Simulation summary

Formula  Space group  Theory  Theoretical electronic band gap [eV]  experiment
SrSbO2Br  Cmcm  HSE06  3.92  -
AgIr2S4  Fd-3m, cubic  r2SCAN  0.00  -
α-hafnium nitride bromide  -  HSE06+D3  3.26  -
CaTaO3(OH)  Cm  HSE06  4.39  -
Ca2MgAsN  Ima2, orthorhombic  r2SCAN  1.44  -
Pa5Bi3Sb  P63/mcm, hexagonal  r²SCAN+rVV10  0.00  -
HgICl  Pmmn, orthorhombic  HSE06  1.95  -
Ga2SnS5  Imm2  r2SCAN  1.74  -
lanthanum orthoantimonate (LaSbO4)  C2/c, monoclinic  r2SCAN  3.29  -
CuBe3BS5  C2221, orthorhombic  HSE06  3.33  -
GaSeCl  Pnnm, orthorhombic  HSE06  3.73  -
Li3Sr2I7  C2/m, monoclinic  HSE06  4.26  -
ilmenite magnesium metastannate  -  HSE06  4.51  MgSnO3 (phase not stated): optical gap 3.38 eV (film, direct allowed, spray-deposited from 1:1 Mg:Sn solution, annealed at 500 C, Tauc plot)
Mg2VN3  Cc  DD-r²SCANH  2.87  -
MgNb2O4  Pmma, orthorhombic  r2SCAN  1.48  -
Ba3Sc2H2O5  I4/mmm, tetragonal  DD-r²SCANH with spin-orbit coupling  5.85  -